First-principles data

We ran r2SCAN on TiFe$_4$Pt in F-43m, cubic and found that its calculated E$_g$^SOC is 0.00 eV.
When SrAgSF in P4/nmm, tetragonal is calculated with r2SCAN, the E$_g$ (r2SCAN, no SOC) is 1.70 eV.
When PdP2O6 in C2/c is calculated with r2SCAN shifted to the HSE06 gap, the long-wavelength refractive index is 1.69, the high-frequency relative permittivity is 2.86, the RI at 589 nm is 1.71, the birefringence Δn at long wavelengths is 0.140, the Δn(589 nm) is 0.158 and the Abbe coefficient is 40.
We ran r2SCAN on Sr$_2$EuReO$_6$ in C2/m, monoclinic and found that its magnetic moment is 0.80 μB per atom.
We ran r2SCAN+rVV10 on RbKGeTeSe$_2$ in C2/m, monoclinic and found that its Bader partial charge averaged over Rb sites is 0.81 e, its Bader partial charge averaged over K sites is 0.84 e, its Bader partial charge averaged over Ge sites is 0.79 e, its Bader partial charge averaged over Te sites is -0.55 e and its Bader partial charge averaged over Se sites is -0.94 e.
We ran r2SCAN on Ba$_2$NiCuAs$_2$ in P-6m2, hexagonal and found that its density of states at the Fermi energy is 0.42 per eV per atom.
When NaNd(SO$_4$)$_2$ in P-1, triclinic is calculated with HSE06 (remark: 4f levels left out), the calculated direct band gap is 7.65 eV.
When KNaPtP$_2$ in Cmcm, orthorhombic is calculated with r2SCAN, the energy above the convex hull is 44 meV atom⁻¹, the E$_{coh}$ is 3.53 eV/atom, the crystallographic density D$_x$ is 4.61 g/cm³ and the formation enthalpy with spin-orbit coupling is -0.637 eV/atom.
We ran r2SCAN+rVV10 on BaAgScSe$_3$ in Pnma, orthorhombic and found that its average QTAIM atomic volume of Ag is 19.1 Å³, its average QTAIM atomic volume of Ba is 26.5 Å³, its average QTAIM atomic volume of Sc is 11.0 Å³ and its average QTAIM atomic volume of Se is 32.0 Å³.
We ran r2SCAN on Zr6PdSb2 in P-62m and found that its ρλ product along the least favorable axis is 53.8 ×10⁻¹⁶ Ω m².
We ran r2SCAN on Ca$_3$Ru in Pnma, orthorhombic and found that its ρλ product along the least favorable axis is 51.8 ×10⁻¹⁶ Ω m².
We ran r2SCAN on YAu$_4$In in P4/mmm, tetragonal and found that its reflectivity (450 nm) is 49 %, its reflectivity (550 nm) is 70 %, its reflectivity (633 nm) is 73 % and its reflectivity (650 nm) is 74 %.
We ran r2SCAN+rVV10 shifted to the HSE06 gap on Rb$_3$As$_2$Br$_6$Cl$_3$ in P-3m1, trigonal and found that its calculated absorption onset energy minus bandgap is 0.06 eV, its optical absorption edge at 10 μm⁻¹ (direct transitions only) is 3.03 eV, its direct absorption coefficient at 589 nm is 0.00 per μm and its η$_{max}$ of an ideal 0.5 μm thick solar cell (direct transitions only) is 8.9 %.
When Pr$_2$O$_2$S in P-3m1, trigonal is calculated with r2SCAN shifted to the HSE06 gap, the long-wavelength refractive index is 2.18, the high-frequency relative permittivity is 4.76, the RI at 589 nm is 2.24, the birefringence Δn at long wavelengths is 0.001, the Δn(589 nm) is 0.000 and the Abbe coefficient is 26.
We ran r2SCAN on Au2ZnSn in Pmmn and found that its interband part of Im ε(ω) at a photon energy of 3 eV is 11 and its interband part of Im ε(ω) at a photon energy of 5 eV is 4.2.
When SrCaPt$_{10}$ in Pmmm, orthorhombic is calculated with r2SCAN (remark: metallic, and in good metals electrons carry most of the heat), the B/G is 2.36, the speed of longitudinal sound waves is 4.25 km s⁻¹, the transverse speed of sound is 2.21 km s⁻¹, the mean sound speed is 2.48 km s⁻¹, the Debye temperature T$_D$ is 279 K and the lower limit of lattice thermal conductivity is 0.69 W/(m·K).